Computed values

PET-OMat-S (machine-learned potential) run on Fe2Co3Pt3 (space group P4mm), -0.5% uniaxial strain along [100] finished: strain-induced change in total energy = 0.144 meV/atom, uniaxial tensile stress (negative in compression) = -0.732 GPa
PBEsol run on MgAg2 (space group Immm), uniaxial [001] strain of -2.25% finished: density of states within about 0.2 eV of the Fermi energy = 0.294 states/eV per atom, mean magnitude of the group velocity on the Fermi surface = 12.40 10⁵ m/s, strain-induced change in total energy = 2.112 meV/atom, uniaxial tensile stress (negative in compression) = -1.940 GPa
PBE run on CoPt3Ni2Cu6 (space group Pmm2) finished: total magnetic moment per atom = 0.2 μB/atom
r²SCAN+rVV10 run on GeSb2S4 (space group R3m) finished: lowest zone-center optical phonon frequency (negative if imaginary) = 40.98 cm⁻¹
HSE06@PBE run on ZnSnO2, ultrathin sheet finished: CBM depth below vacuum = 2.6 eV
AM05 run on Hf2Ag (space group I4/mmm) (remark: without LO-TO splitting) finished: top zone-centre optical mode = 163 cm⁻¹
PBE run on Ga4NP2As (space group R3m) finished: average volume per atom = 19 A^3/atom
PBE run on MoWTe4, ultrathin sheet, both in-plane lattice constants changed by -1.5% finished: valence band maximum below the vacuum level = 4.7 eV
PBEsol run on Hf4Pt3NiGe4 (space group R3m) finished: average volume per atom = 18 A^3/atom
LDA run on Na2O (space group Fm-3m) finished: VRH shear modulus G = 36.23 GPa, Young's modulus (Voigt–Reuss–Hill average) = 89.85 GPa, elastic constant C11 = 120.5 GPa, elastic constant C12 = 26.14 GPa, elastic constant C44 = 30.34 GPa
PW91 run on Sn2PbSi2 (space group R3m) finished: average volume per atom = 31 A^3/atom
PBE run on Sn5SiGe6 (space group P31m), (0001) biaxial strain, ε = +1% finished: average volume per atom = 29 A^3/atom
PET-OMAD-S (machine-learned potential) run on W2MoGeSi5 (space group Fmm2), (001) biaxial strain, ε = +1.6% finished: strain-induced change in total energy = 9.212 meV/atom, average in-plane stress (σ_xx + σ_yy)/2 (tensile > 0) = 6.723 GPa
rVV10 run on MAX-phase V2CGe, lattice fixed to that of Cr2CGe finished: density of states within about 0.2 eV of the Fermi energy = 0.618 states/eV per atom
MS2 run on WGe2 (space group I4/mmm) finished: density of states within about 0.2 eV of the Fermi energy = 0.258 states/eV per atom, mean magnitude of the group velocity on the Fermi surface = 4.617 10⁵ m/s
revPBE run on AgCl (space group Pm-3m) finished: calculated direct band gap = 2.470 eV [experiment: AgCl (phase not stated): smallest direct gap = 5.46 eV (4.2 K, exciton peak plus binding energy, optical absorption)]